Computed values

near-interface O vacancy in the nitrided SiO2/4H-SiC system on the polar (0001) and (000-1) faces, in a-SiO2 at a distance of 4.6 Å from interface 1, where the 4H-SiC (0001) Si face meets nitrided SiO2, position coordinated to 2 Si by DFT-HSE06 (remark: one site in one model) => net spin moment (charge state 0) 0.00 μB, shortest distance across the vacancy, Si-Si (charge state 0) 2.57 Å